According to G0W0@ωB97X-D3(BJ)//ωB97X-D3(BJ), gaseous HfF(NMe2) (name: (dimethylamido)fluorohafnium) (remark: not checked against measurements) has a binding energy of occupied level 13 counted down from the HOMO, degenerate levels counted once of 27.8 eV and a binding energy of occupied level 14 counted down from the HOMO, degenerate levels counted once of 34.7 eV.
According to r²SCAN on r²SCAN+rVV10 geometries, a C atom (bonded to 3 H and C; 6.6 Å above the adsorbate-free surface's top heavy atom) of intact adsorbed Si(OEt)4 on Cu(111) (clean surface) (at a coverage of 0.67/nm²) has a ground-state Bader charge of C of 0.06 e.
According to DFT (r2SCAN), an oxygen dopant on a phosphorus site (OP) in InAl3P4 (#215) (chemically ordered alloy) has an oxygen Bader net charge at a total defect charge of +1 of -1.65 e and an oxygen Bader net charge at a total defect charge of -1 of -1.71 e.
At the G0W0@ωB97X-D3(BJ)//ωB97X-D3(BJ) level, gaseous CuCl2 (name: copper dichloride) (remark: not checked against measurements) shows a binding energy of occupied level 1 counted down from the HOMO, degenerate levels counted once of 11.4 eV, a binding energy of occupied level 2 counted down from the HOMO, degenerate levels counted once of 11.5 eV, a binding energy of occupied level 3 counted down from the HOMO, degenerate levels counted once of 11.6 eV, a binding energy of occupied level 4 counted down from the HOMO, degenerate levels counted once of 11.9 eV, a binding energy of occupied level 5 counted down from the HOMO, degenerate levels counted once of 12.3 eV and a binding energy of occupied level 6 counted down from the HOMO, degenerate levels counted once of 12.4 eV.
At the DFT (r2SCAN) level, an extra Ni atom in amorphous SiOCN with 11% H (mean over cells' lowest sites) (remark: not checked against measurements; the glass is a bond-switching model) shows a (2+/+) level relative to the valence band maximum of 0.54 eV, a (+/0) level relative to the valence band maximum of 1.21 eV and a (0/-) level relative to the valence band maximum of 3.65 eV.
According to DFT (r2SCAN), a Zn atom (bonded to 5 O; 3.38 Å from the defect) at interstitial H (charge +1; as a hydroxyl; nearest metals In at 2.5 Å, Zn at 2.5 Å, In at 2.6 Å, In at 2.8 Å and In at 3.0 Å) in amorphous InGaZnO_x (In/Ga/Zn molar ratio 4/1/1) (remark: such values missed their lab check; a learned potential made the glass) has an electric quadrupole interaction constant C_Q(⁶⁷Zn) of -12.1 MHz and an electric field gradient asymmetry parameter of 0.85.
At the RPBE on r²SCAN geometries level, vacancy-mediated chromium diffusion in ZrB2 (#191) (occupying the Zr lattice site, associated with a missing Zr atom) (remark: the same calculation in r2SCAN missed its lab check; may not be converged with the cell's size) shows an Ea for diffusion at constant cv of 4.81 eV.
At the harmonic transition-state theory on RPBE//rev-vdW-DF2 level, the CH3CH2I* → C2H5* + I* step on the (0001) facet of Ru precovered with 1.3 DMPD per nm² (1.59 nm² cell, dmpd: 2,4-dimethylpentadienyl) (remark: any barrier to entering the layer is left out; further bonds break past the saddle) shows a log10 of the reactive sticking coefficient at 300 °C, neglecting site blocking by the layer of -2.8.
At the hybrid DFT (HSE06) level, a pair made of a zinc dopant on a gallium site and an interstitial lithium atom (Zn_Ga–Li_i) in β-Ga2O3 (#12) (charge +1, spin 1/2, on the Ga site with 4 O at a mean 1.84 Å, about C1 symmetry, nucleus: Ga with 4 O at 1.81 to 1.90 Å, 1.9 Å from the atom with the most spin) (remark: the isotropic part lacks core polarization) shows a Fermi contact term for ⁶⁹Ga of -58.9 MHz and a dipolar hyperfine coupling T(⁶⁹Ga) (A∥ = A_iso + 2T) of -0.90 MHz.
At the RPBE//r²SCAN+rVV10 level, the etch step (*Ge)2GeF2 + F2(g) → (*Ge)GeF3 + *GeF (F2 breaking the Ge-Ge back bond; once the site has reacted with 1 HF) on H/Ge(111) at a coverage of one H on every top-layer Ge atom (1.25 nm² surface cell) (remark: not checked against measurements) shows a reaction energy from separated reactants to product at the most favorable site found of -5.11 eV.
At the DFT (r2SCAN) level, an In atom (bonded to 4 O and 1 H; to 5 O without the defect; 1.77 Å from the defect) at interstitial H (charge -1; as H on metal; nearest metals Ga at 1.7 Å, In at 1.8 Å, Zn at 3.0 Å, In at 3.0 Å and Zn at 3.1 Å) in amorphous InGaZnO_x (In/Ga/Zn molar ratio 2/1/2) (remark: such values missed their lab check, which had only other elements; a learned potential made the glass; usually not the lowest form at this charge; includes a lasting rearrangement of the glass) shows a ¹¹⁵In NMR quadrupolar coupling parameter C_Q of 309 MHz and an electric field gradient asymmetry parameter of 0.76.
According to r²SCAN molecular dynamics, the recoil ejection of F from the surface of H-terminated Si(110) (initially one H per surface Si) with 7.2 H atoms per nm² replaced by F (individual trajectory of fluorine recoiling perpendicularly outward from 0.03 Å below the slab's highest atom, initial kinetic energy 7.181 eV, 1 F–Si bond to the surface, 0 K, 1.25 nm² cell) has an E_kin,⊥ of the F atom at 6.55 fs of 5.69 eV, an E_kin,⊥ of the F atom at 14.22 fs of 3.77 eV, an E_kin,⊥ of the F atom at 23.14 fs of 2.36 eV, an E_kin,⊥ of the F atom at 33.64 fs of 1.49 eV, an E_kin,⊥ of the F atom at 48.64 fs of 0.93 eV and an E_kin,⊥ of the F atom at 66.64 fs of 0.66 eV.
According to hybrid DFT (HSE06), interstitial C near the interface of Al2O3 on 4H-SiC(0001) (0.6 Å into the amorphous Al2O3 from interface 2, the C face, (000-1), of 4H-SiC against Al2O3, bonded to 1 C + 1 O at charge +2, bonded to 1 Al + 1 C + 1 O at charge -4) (remark: one site in one model; this method missed its lab check) has an isotropic C-13 hyperfine parameter of the atom with the largest spin population, charge +1 of 328.8 MHz.
According to rev-vdW-DF2, the bond scission of adsorbed CH3N(CH3)NH that gives CH3N(CH2)NH* and H* on platinum (111) (remark: the barrier may be too low, as DFT didn't follow the whole path) has a carbon-hydrogen distance in the activated complex (bond being broken) of 1.99 angstrom, an imaginary frequency of the transition state (magnitude, rigid slab) of 72 cm^-1, a total net Bader charge of the adsorbed species in the TS geometry of 0.28 e and a ZPE difference between transition state and initial state of -0.16 eV.
At the PBEsol ΔSCF on r²SCAN+rVV10 geometries level, an N atom (in C4H13N2O3Si; bonded to 2 C and Si) of the adsorbed product of the step O-SiH(NMe2)2* + O3 → O-Si(NMe2)2(OOOH)* (earlier: SiH(NMe2)3 binds at O-H and loses NMe2 as HNMe2) on α-cristobalite SiO2(101) with 4.9 Q³ silanols/nm² (at a coverage of 0.61/nm²) (remark: its lab check passed, but had no case like this; the product may have lower forms) shows a N 1s core-level binding energy (CLBE, from the surface's pre-adsorption vacuum level, aligned to one measured peak) of 404.42 eV.
At the G0W0@ωB97X-D3(BJ)//ωB97X-D3(BJ) level, gaseous Nb(O)Me3 (name: trimethyloxoniobium) (remark: not checked against measurements) shows a binding energy of occupied level 7 counted down from the HOMO, degenerate levels counted once of 21.9 eV and a binding energy of occupied level 8 counted down from the HOMO, degenerate levels counted once of 26.7 eV.
At the ωB97X-D3(BJ) level, the reaction of SiF4 with CH3CH(CH3)OH to form SiF3OCH(CH3)2 and HF in the gas phase shows a r(Si–O) for the bond formed in the first product of 1.60 angstrom, a first-product Mayer bond order for the newly created Si–O bond of 1.31, a Si Hirshfeld charge (first product) of 0.62 e, a length of the newly formed H–F bond in the second product of 0.93 angstrom and a Mayer bond order of the new H-F bond in the second product of 0.97.
According to r²SCAN ΔSCF on r²SCAN+rVV10 geometries, a C atom (bonded to H, N and C) of intact adsorbed pyrrole on hydroxylated monoclinic ZrO2(-111), with 4.5 bridging OH per nm² (coverage 0.75 per nm²) (remark: its lab check passed, but had no case like this) has a C 1s core-level binding energy (CLBE, from the surface's pre-adsorption vacuum level, aligned to one measured peak) of 290.00 eV.
According to ωB97M-V/SMD//B3LYP-D4, the fifth transition state in the aqueous cleavage of the Si-O bond of Si(NH2)(OH)2-OSiH3 (a cluster model of silicon oxynitride) by H3PO4 with H3O⁺ (3 further explicit waters, etchant at 1 mol/L, its parts already together, associative path; at this point: H transfer) has a Wiberg bond order (WBO) of the silicon–oxygen bond to the leaving group of 0.46, a q_IAO(central Si) of 1.87 e and an IAO-derived partial atomic charge on the O being displaced of -0.88 e.
At the ωB97M-V/SMD//B3LYP-D4 level, the second transition state in the aqueous cleavage of the Si-O bond of Si(CH3)(OH)2-OSi(OH)3 (a cluster model of a low-k organosilicate) by HF with H3PO4 (3 further explicit waters, etchant at 1 mol/L, its parts already together, associative path; at this point: Si-O breaks and H transfer) shows a Wiberg bond order (WBO) of the silicon–oxygen bond to the leaving group of 0.38, a q_IAO(central Si) of 1.84 e and an IAO-derived partial atomic charge on the O being displaced of -0.92 e.
At the r²SCAN on r²SCAN+rVV10 geometries level, a Cl atom (in ClMoO2; bonded to Mo) of the adsorbed product of the step MoO2Cl2 → MoO2Cl* + Cl* on Ag(111) (clean surface) (at a coverage of 0.87/nm²) (remark: the product may have lower forms) shows a ground-state Bader charge of Cl of -0.51 e, a Bader charge of Cl with the core hole (hole charge included) of 0.03 e and an increase in the adsorbate's Bader electron population with the core hole (an overestimate of the charge transfer) of 0.81.
According to rev-vdW-DF2, dissociation of adsorbed N2H4 into 2 NH2* on Ir(211) precovered with 1.6 EtCp nm⁻² (surface cell area 1.82 nm²) (remark: not checked against measurements) has a ΔE of reaction with adsorbates at infinite separation of -2.48 eV.
According to r²SCAN ΔSCF, a Ga atom (neighbours O at 1.91, 1.93, 2.05, 2.10 and 2.12 Å; H at 1.76 Å; nearest metal Ga at 2.99 Å; 1.76 Å from the defect) at an O vacancy with one H 3.6 Å away (charge -1; as H on metal; the missing O was bonded to 2 In and 1 Ga; the metals nearest to the vacant site are Zn at 1.5 Å, In at 1.9 Å, Zn at 2.1 Å, Zn at 2.6 Å and Ga at 3.0 Å) in amorphous InGaZnO4 quenched at 270 K/ps (remark: not checked against measurements; a learned potential made the glass; metals trap two of the electrons, and in HSE06 such forms are almost never as stable as charge +1; includes a lasting rearrangement of the glass; without the cell's charged background, about 0.2 eV higher per unit of positive charge) has a Ga 2p core-level shift (CLS) from the mean Ga binding energy in the pristine film of 0.01 eV.
At the r²SCAN on HSE06 geometries level, a pair made of a magnesium dopant on a titanium site and a magnesium dopant on a titanium site (MgTi–MgTi) in rutile TiO2 (#136) (charge -1, spin 1/2, about C1 symmetry, nucleus: O with 1 O at 1.32 Å, 1 Mg at 2.07 Å and 1 Ti at 2.16 Å, with the most spin) (remark: this charge is never the stable one; the sign means little, as η is near 1) shows a nuclear quadrupole coupling constant of ¹⁷O of -14.3 MHz.
At the PBEsol on rescaled r²SCAN geometries level, the Al-Cl complex formed by replacing two Mo atoms with one Al and one Cl in Mo (#229) (108-site supercell, pair separation 2.85 Å, lattice-site separation 3.15 Å, 4 common host neighbors) (remark: the same calculation in r2SCAN missed its lab check on indium's pairs in Cu and Ag; may not be converged with the k-mesh) shows a binding energy (positive for attraction) of -0.015 eV.
According to binary-encounter-Bethe (BEB) theory on G0W0 levels//ωB97X-D3(BJ), gaseous MoO2S (name: dioxosulfidomolybdenum) (remark: not checked against measurements) has a peak electron-impact total ionization cross section (TICS) of 11.6 Å² and an electron energy at the peak of the ionisation cross section of 77 eV.
According to RPBE on r²SCAN geometries, vacancy-mediated magnesium diffusion in IrSi (#62) (substitutional on the Si site, paired with a Si vacancy, b < a < c setting, chemical potentials limited by the elemental phases or spontaneous vacancy formation, competing compounds neglected) (remark: the same calculation in r2SCAN missed its lab check; an upper bound; diffusion in real samples may be far faster) has a diffusion activation energy at the equilibrium vacancy concentration under Ir-rich conditions of 2.81 eV and a diffusion activation energy at the equilibrium vacancy concentration under Si-rich conditions of 4.13 eV.
According to DFT (r2SCAN), the (111) surface of WSi2 (I4/mmm) (C11b structure, 16.3 Å slab, relaxed in the 1×1 cell, cut between atomic planes 0.37 Å apart, with Si outermost on both sides, for the Si atom 0.96 Å below the outermost atom) has a z − z_bulk (z along the outward surface normal) of -0.04 angstrom, an in-plane shift Δr∥ from the bulk lattice site of 0.04 angstrom, a net Bader charge of -0.20 e and a d_min(Si-Si) of 2.336 angstrom.
According to HSE06 on r²SCAN geometries, a Zn atom (bonded to 5 O; 3.62 Å from the defect) at an O vacancy holding two H (charge +2; as one H on metal and a hydroxyl; the missing O was bonded to 2 Ga and 2 Zn; nearest metals Zn at 1.5 Å, Ga at 1.9 Å, Zn at 2.2 Å, Ga at 2.3 Å and Ga at 3.3 Å) in amorphous In-Ga-Zn oxide (In:Ga:Zn = 1:3:2) (remark: such values missed their lab check; a learned potential made the glass) has an electric quadrupole interaction constant C_Q(⁶⁷Zn) of -13.5 MHz.
According to DD-PBE0 on HSE06 geometries, a pair made of a gallium dopant on an indium site and a nitrogen dopant on an oxygen site (GaIn–NO) in bixbyite In2O3 (#206) (charge +3, spin 1, on the In site with 6 O at a mean 2.19 Å, about C1 symmetry, nucleus: N with 1 O at 1.25 Å and 1 Ga at 2.06 Å, part of the defect and with the most spin) (remark: the ground state is unsure) has a ¹⁴N isotropic hyperfine coupling constant of 18.2 MHz, a ¹⁴N dipolar HFCC A_dip (A∥ = A_iso + 2A_dip) of -16.3 MHz, a ¹⁴N quadrupole coupling constant e²qQ/h of 1.80 MHz and a N↑ − N↓ in the atom's Voronoi cell of 1.157 electrons.
According to r²SCAN-D4//ωB97X-D3(BJ), the gas-phase protolysis Ta(OH)3Br2 + H2O → Ta(OH)4Br + HBr (remark: the same calculation in ωB97M-V missed its lab check on transition metals' reaction enthalpies) has an enthalpy of reaction at 298 K of 5.9 kJ/mol.
At the HSE06 on r²SCAN geometries level, a Ga atom (bonded to 5 O at 1.87 to 2.07 Å) in amorphous InGaZnO_x (In/Ga/Zn molar ratio 1/4/1) (no defects, quench #4) (remark: such values missed their lab check; a learned potential made the glass) shows a ⁷¹Ga QCC (C_Q) of -19.3 MHz.